First-principles data

tetragonal zirconia, lithium-on-zirconium substitution | r²SCAN | distance from the Li atom to its nearest neighbour, O (charge +2): 1.84 Å | displacement of the Li atom from the lattice site (charge +2): 0.72 Å
cubic yttrium oxide, lithium at an interstitial site | DD-RSH-CAM (remark: this charge state isn't settled) | distance from the Li atom to its nearest neighbour, O (charge +1): 1.84 Å | distance from the Li atom to its nearest neighbour, O (charge -1): 1.81 Å